{"formula": "amorphous mixed oxide of indium, gallium and zinc in the atomic proportions 1:3:2", "case": "Ga atom (bonded to 4 O at 1.82 to 1.90 Å), defect-free, melt-quenched sample 5", "xc": "LAK on r²SCAN geometries", "remark": "such values missed their lab check; a learned potential made the glass", "⁷¹Ga C_Q [MHz]": 16.8}
{"formula": "amorphous InGaZnO4", "case": "Ga atom (bonded to 4 O; 3.57 Å from the defect) at an O vacancy (charge 0; the missing O was bonded to 1 Ga and 2 Zn; nearest metals Ga at 1.5 Å, Zn at 1.5 Å, Zn at 2.2 Å, Ga at 3.2 Å and Ga at 3.6 Å)", "xc": "r2SCAN", "remark": "such values missed their lab check; a learned potential made the glass", "⁷¹Ga C_Q [MHz]": 21.1, "asymmetry parameter of the nuclear quadrupole interaction": 0.20}
{"formula": "a-Ga2O3", "case": "Ga atom (with a share of the trapped electrons; neighbours O at 1.87, 1.90 and 1.94 Å; nearest metal Ga at 2.39 Å; 4.55 Å from the defect) at interstitial H (charge -1; as a hydroxyl; nearest metals Ga at 2.5 Å, Ga at 2.5 Å, Ga at 2.8 Å, Ga at 3.0 Å and Ga at 3.0 Å)", "xc": "LAK on r²SCAN geometries", "remark": "such values missed their lab check; a learned potential made the glass; metals trap two of the electrons, and in HSE06 such forms are almost never as stable as charge +1; includes a lasting rearrangement of the glass", "⁷¹Ga C_Q [MHz]": 16.4, "asymmetry parameter of the nuclear quadrupole interaction": 0.54}
{"formula": "amorphous Ga-Zn oxide (Ga:Zn = 5:1)", "case": "Ga atom (bonded to 4 O at 1.82 to 1.89 Å), defect-free, quenched sample 1", "xc": "r²SCAN with semicore states", "remark": "such values missed their lab check; a learned potential made the glass", "⁷¹Ga C_Q [MHz]": -17.8}
{"formula": "amorphous mixed oxide of indium, gallium and zinc in the atomic proportions 2:1:1", "case": "Ga atom (bonded to 4 O; 2.71 Å from the defect) at interstitial H (charge +1; as a hydroxyl; nearest metals Zn at 2.4 Å, In at 2.6 Å, Zn at 2.6 Å, Ga at 2.7 Å and In at 2.8 Å)", "xc": "LAK on r²SCAN geometries", "remark": "such values missed their lab check; a learned potential made the glass; includes a lasting rearrangement of the glass; the sign means little, as η is near 1", "⁷¹Ga C_Q [MHz]": -9.5}
{"formula": "In-Ga-O in the amorphous phase (In:Ga at. ratio 2:1)", "case": "Ga atom (bonded to 5 O; 3.30 Å from the defect) at an O vacancy (charge 0; the missing O was bonded to 2 In and 1 Ga; nearest metals In at 1.7 Å, In at 1.7 Å, Ga at 2.6 Å, Ga at 3.1 Å and Ga at 3.3 Å)", "xc": "r2SCAN", "remark": "such values missed their lab check; a learned potential made the glass; it may ionize in a larger cell", "⁷¹Ga C_Q [MHz]": -23.6, "asymmetry parameter of the nuclear quadrupole interaction": 0.81}
{"formula": "amorphous mixed oxide of indium, gallium and zinc in the atomic proportions 1:1:2", "case": "Ga atom (with a share of the trapped electrons; neighbours O at 1.90, 1.93 and 2.14 Å; nearest metal Ga at 2.55 Å; 1.46 Å from the defect) at an O vacancy (charge 0; the missing O was bonded to 2 Ga and 1 Zn; nearest metals Ga at 1.5 Å, Ga at 1.8 Å, Ga at 3.2 Å, Zn at 3.3 Å and Zn at 3.4 Å)", "xc": "HSE06 on r²SCAN geometries", "remark": "such values missed their lab check; a learned potential made the glass; includes a lasting rearrangement of the glass; the sign means little, as η is near 1", "⁷¹Ga C_Q [MHz]": -22.9, "asymmetry parameter of the nuclear quadrupole interaction": 1}
{"formula": "amorphous mixed oxide of indium, gallium and zinc in the atomic proportions 1:2:1", "case": "Ga atom (bonded to 4 O at 1.83 to 1.89 Å) (the lower in coupling of 2 such), defect-free, melt-quenched sample 4", "xc": "LAK on r²SCAN geometries", "remark": "such values missed their lab check; a learned potential made the glass", "⁷¹Ga C_Q [MHz]": -16.0}
{"formula": "In-Ga-O in the amorphous phase (In:Ga at. ratio 1:2)", "case": "Ga atom (bonded to 5 O at 1.83 to 2.00 Å), defect-free, melt-quenched sample 1", "xc": "r2SCAN", "remark": "such values missed their lab check; a learned potential made the glass", "⁷¹Ga C_Q [MHz]": -17.6, "asymmetry parameter of the nuclear quadrupole interaction": 0.55}
{"formula": "amorphous In-Ga oxide (In:Ga = 1:5)", "case": "Ga atom (bonded to 5 O; 3.88 Å from the defect) at an O vacancy holding one H (charge +1; as H on metal; the missing O was bonded to 3 Ga; nearest metals Ga at 2.0 Å, Ga at 2.2 Å, Ga at 2.7 Å, Ga at 3.0 Å and Ga at 3.3 Å)", "xc": "LAK on r²SCAN geometries", "remark": "such values missed their lab check; a learned potential made the glass; includes a lasting rearrangement of the glass", "⁷¹Ga C_Q [MHz]": 17.7}
{"formula": "amorphous mixed oxide of indium, gallium and zinc in the atomic proportions 2:2:1", "case": "Ga atom (bonded to 4 O; 3.46 Å from the defect) at interstitial H (charge +1; as a hydroxyl; nearest metals Zn at 2.4 Å, In at 2.4 Å, Zn at 2.6 Å, Ga at 2.7 Å and Zn at 2.9 Å)", "xc": "LAK on r²SCAN geometries", "remark": "such values missed their lab check; a learned potential made the glass", "⁷¹Ga C_Q [MHz]": 20.1}
{"formula": "amorphous mixed oxide of indium, gallium and zinc in the atomic proportions 4:2:3", "case": "Ga atom (bonded to 5 O; 2.33 Å from the defect) at interstitial H (charge +1; as a hydroxyl; nearest metals Ga at 2.3 Å, Zn at 2.4 Å, Ga at 2.8 Å, In at 3.1 Å and Zn at 3.2 Å)", "xc": "HSE06 on r²SCAN geometries", "remark": "such values missed their lab check; a learned potential made the glass", "⁷¹Ga C_Q [MHz]": -14.7}
{"formula": "amorphous In-Ga oxide (In:Ga = 1:1)", "case": "Ga atom (bonded to 4 O; 3.60 Å from the defect) at interstitial H (charge -1; as H on metal; nearest metals In at 1.7 Å, In at 2.0 Å, Ga at 3.2 Å, Ga at 3.5 Å and In at 3.5 Å)", "xc": "r2SCAN", "remark": "such values missed their lab check; a learned potential made the glass; usually not the lowest form at this charge; includes a lasting rearrangement of the glass", "⁷¹Ga C_Q [MHz]": 20.2, "asymmetry parameter of the nuclear quadrupole interaction": 0.36}
{"formula": "amorphous mixed oxide of indium, gallium and zinc in the atomic proportions 3:2:1", "case": "Ga atom (bonded to 4 O; 3.77 Å from the defect) at an O vacancy holding two H (charge +2; as one H on metal and a hydroxyl; the missing O was bonded to 2 In and 1 Zn; nearest metals In at 1.9 Å, Zn at 2.3 Å, In at 2.6 Å, Ga at 2.9 Å and Ga at 3.3 Å)", "xc": "HSE06 on r²SCAN geometries", "remark": "such values missed their lab check; a learned potential made the glass", "⁷¹Ga C_Q [MHz]": -16.1}
{"formula": "amorphous In-Ga-Zn oxide (In:Ga:Zn = 10:1:1)", "case": "Ga atom (bonded to 6 O at 1.92 to 2.27 Å), defect-free, quenched sample 3", "xc": "HSE06 on r²SCAN geometries", "remark": "such values missed their lab check; a learned potential made the glass", "⁷¹Ga C_Q [MHz]": 19.2}
{"formula": "amorphous Ga-Zn oxide (Ga:Zn = 2:1)", "case": "Ga atom (neighbours O at 1.83, 1.84 and 1.88 Å; H at 1.56 Å; nearest metal Ga at 2.96 Å; 1.56 Å from the defect) at interstitial H (charge -1; as H on metal; nearest metals Ga at 1.6 Å, Ga at 2.1 Å, Ga at 2.9 Å, Zn at 3.1 Å and Zn at 3.2 Å)", "xc": "r2SCAN", "remark": "such values missed their lab check; a learned potential made the glass; usually not the lowest form at this charge; includes a lasting rearrangement of the glass", "⁷¹Ga C_Q [MHz]": -13.9, "asymmetry parameter of the nuclear quadrupole interaction": 0.42}
{"formula": "Ga-Zn-O in the amorphous phase (Ga:Zn at. ratio 1:5)", "case": "Ga atom (bonded to 4 O; 3.00 Å from the defect) at interstitial H (charge +1; as a hydroxyl; nearest metals Zn at 2.4 Å, Zn at 2.6 Å, Zn at 2.6 Å, Zn at 3.0 Å and Ga at 3.0 Å)", "xc": "r2SCAN", "remark": "such values missed their lab check; a learned potential made the glass", "⁷¹Ga C_Q [MHz]": -22.4, "asymmetry parameter of the nuclear quadrupole interaction": 0.28}
{"formula": "amorphous mixed oxide of indium, gallium and zinc in the atomic proportions 2:1:2", "case": "Ga atom (bonded to 4 O; 2.59 Å from the defect) at interstitial H (charge -1; as a hydroxyl; nearest metals Zn at 2.5 Å, In at 2.6 Å, Ga at 2.6 Å, Zn at 2.6 Å and Zn at 2.7 Å)", "xc": "LAK on r²SCAN geometries", "remark": "such values missed their lab check; a learned potential made the glass; it may ionize in a larger cell; metals trap two of the electrons, and in HSE06 such forms are almost never as stable as charge +1; the sign means little, as η is near 1", "⁷¹Ga C_Q [MHz]": -14.6}
{"formula": "amorphous mixed oxide of indium, gallium and zinc in the atomic proportions 2:3:1", "case": "Ga atom (bonded to 5 O; 3.37 Å from the defect) at an O vacancy holding one H (charge -1; as H on metal; the missing O was bonded to 2 In and 1 Ga; nearest metals Ga at 1.8 Å, In at 2.2 Å, In at 2.2 Å, Ga at 3.4 Å and In at 3.5 Å)", "xc": "r2SCAN", "remark": "such values missed their lab check; a learned potential made the glass; it may ionize in a larger cell; metals trap two of the electrons, and in HSE06 such forms are almost never as stable as charge +1; includes a lasting rearrangement of the glass", "⁷¹Ga C_Q [MHz]": 9.2, "asymmetry parameter of the nuclear quadrupole interaction": 0.83}